First-principles data

* bare C54-TiSi2(001), surface Ti atom (bonded to 8 Si, and to 5 C of the adsorbate; 0.4 Å above the adsorbate-free surface's top heavy atom) beside intact adsorbed HfCp(NMe2)3, coverage 0.64 per nm²: PBEsol ΔSCF on r2SCAN+rVV10 geometries (remark: its lab check passed, but had no case like this; the thin slab distorts; the surface is metastable, as it has a lower form; partly dissociated, with a bond stretched by over 18%; at best metastable, as a reacted form is lower) XPS chemical shift of Ti 2p3/2 from the substrate component 0.87 eV
* clean Rh(111), Ti atom (bonded to 4 I, and to 4 Rh of the surface) of intact adsorbed TiI4, coverage 1.01 per nm²: r2SCAN ΔSCF on r2SCAN+rVV10 geometries (remark: not checked against measurements; partly dissociated, with a bond stretched by over 18%; at best metastable, as a reacted form is lower; less sure for a transition metal in a compound) core-level Ti 2p3/2 binding-energy shift (relative to Ti bonded to 4 I in gaseous titanium tetraiodide, after adding the adsorbate-free surface's work function) -3.53 eV, initial-state part of the Ti 2p3/2 shift (relative to Ti bonded to 4 I in gaseous titanium tetraiodide, after adding the adsorbate-free surface's work function) -0.93 eV, final-state (screening) part of the Ti 2p3/2 shift (relative to Ti bonded to 4 I in gaseous titanium tetraiodide, after adding the adsorbate-free surface's work function) -2.60 eV
* bare TiN(100), surface Ti atom (bonded to 5 N, and to C of the adsorbate; 0.1 Å above the adsorbate-free surface's top heavy atom) beside the adsorbed product of the step AlEt3 → AlEt2* + Et*, coverage 0.86 per nm²: r2SCAN ΔSCF on r2SCAN+rVV10 geometries (remark: its lab check passed, but had no case like this; the product may have lower forms) XPS chemical shift of Ti 2p3/2 from the substrate component 0.35 eV, initial-state component of the Ti 2p3/2 binding energy shift with respect to the substrate line 0.28 eV, Ti 2p3/2 XPS shift due to final-state effects, measured from the substrate's own peak 0.07 eV
* fluorinated anatase TiO2(101), with 5.2 terminal F and 5.2 bridging F per nm², surface Ti atom (bonded to F and 4 O, and to O of the adsorbate; 1.8 Å below the adsorbate-free surface's top heavy atom) beside reacted MoO2Cl2 (turned into Cl2FMoO2 (with F from the slab, on F and Ti)), coverage 0.86 per nm²: r2SCAN ΔSCF on r2SCAN+rVV10 geometries (remark: its lab check passed, but had no case like this; other products may be lower; less sure, as electrons probably drifted into a level that the hole pulls down; less sure for a transition metal in a compound) XPS chemical shift of Ti 2p3/2 from the substrate component 0.26 eV, Ti 2p3/2 XPS shift due to final-state effects, measured from the substrate's own peak 0.18 eV
* clean Co(0001), Ti atom (in C6H18N3Ti; bonded to 3 N, and to 2 Co of the surface) of the adsorbed product of the step Ti(NMe2)4 → Ti(NMe2)3* + NMe2*, coverage 1.19 per nm²: RPBE ΔSCF on r2SCAN+rVV10 geometries (remark: not checked against measurements; the product may have lower forms; less sure for a transition metal in a compound) core-level Ti 2p3/2 binding-energy shift (relative to Ti bonded to 4 N in gaseous Ti(NMe2)4, after adding the adsorbate-free surface's work function) -0.88 eV
* bare InAs(110), Ti atom (in Cl3Ti; bonded to 3 Cl, and to As of the surface) of the adsorbed product of the step TiCl4 → TiCl3* + Cl*, coverage 0.64 per nm²: HSE06 ΔSCF on r2SCAN+rVV10 geometries (remark: not checked against measurements; the product may have lower forms; less sure, as electrons probably drifted into a level that the hole pulls down; less sure for a transition metal in a compound) XPS chemical shift of Ti 2p3/2 vs. Ti bonded to 4 Cl in TiCl₄(g) -3.81 eV